DFT results

La2ScInO6 (P21/c) by vdW-DF-C09 => electron effective mass 0.83 m0
AlGa3P4 (P-43m), -2.4% biaxial strain in the (001) plane by WC => electron effective mass 0.31 m0
MgGaAlO4 (Imma), +1% biaxial strain in the (001) plane by PBE => electron effective mass 0.32 m0
GaTe, two-dimensional (2D) nanosheet by PBEsol+D3 => electron effective mass 0.26 m0
Rh2O3 (R-3c) by revTPSS => electron effective mass 2.77 m0
SrAl2ZrO6 (P4/mmm) by PBEsol => electron effective mass 0.59 m0
Cs2AgCuO2 (C2/m) by PBE => electron effective mass 1.06 m0
Hf3ZrO8 (P-4m2), at 12 GPa by PBEsol => electron effective mass 0.88 m0
HfZr4O10 (R-3m) by PBE => electron effective mass 0.90 m0
Pb2SnTiO6 (Pmm2) by LAK => electron effective mass 0.72 m0
Ba2ZrTiO6 (P4/mmm), at 8 GPa by rev-vdW-DF2 (remark: doubtful) => electron effective mass 0.66 m0
LaYO3 (P3m1), +1.2% biaxial strain in the (0001) plane by PW91 => electron effective mass 1.03 m0
CuAgBrI (R3m) by PBE+D3(BJ) => electron effective mass 0.19 m0
CdMg4S5 (R3m) by r2SCAN => electron effective mass 0.28 m0
Mg3Zn2O5 (R-3m) by vdW-DF2 => electron effective mass 0.30 m0
K2Zn3P2I2 (Ima2) by PBE => electron effective mass 0.25 m0
InGa2N3 (Cm), -3% biaxial strain in the (001) plane by PBEsol => electron effective mass 0.11 m0
Na2SeO3 (P321), +1.5% biaxial strain in the (0001) plane by PBEsol => electron effective mass 1.15 m0
Mo3WS8 (Imm2) by GFN1-xTB (tight binding) (remark: doubtful: it relaxed to a cell whose proportions differ from the given one's by over 8%) => electron effective mass 0.83 m0
W2S3Se, two-dimensional (2D) nanosheet by LDA => electron effective mass 0.29 m0
melilite-type Ba2CdGe2O7 by AM05 => electron effective mass 0.37 m0
Mg2ZnO3 (P-3m1), +0.5% biaxial strain in the (11-20) plane by WC => electron effective mass 0.31 m0
InAlO3 (R32), +2.25% uniaxial strain along [0001] by r2SCAN => electron effective mass 0.29 m0
Ge3Sn3N8 (R3) by LDA => electron effective mass 0.13 m0